| compound | symmetry | theory | remark | result |
|---|---|---|---|---|
| luzonite-type In0.25Ga0.75N | - | PBEsol | - | birefringence n_∥ − n_⊥ relative to the optic axis 0.000 |
| ordered Ba0.5Ca0.5Ga4 | Cmmm, no. 65 | MACE-MPA-0 (machine-learned potential) | - | ΔE_f -0.41 eV atom⁻¹ |
| Mg2ZnSi2GeP6 | Cm | TPSS | doubtful: it includes the strain energy of another functional's geometry | ΔE_f -0.21 eV atom⁻¹ |
| Mg2CdZnO4 | P3m1, no. 156 | PBE | - | computed width of the largest electronic gap close to E_F 0.969 eV; computed energy separation between the highest filled and lowest empty states 0.969 eV |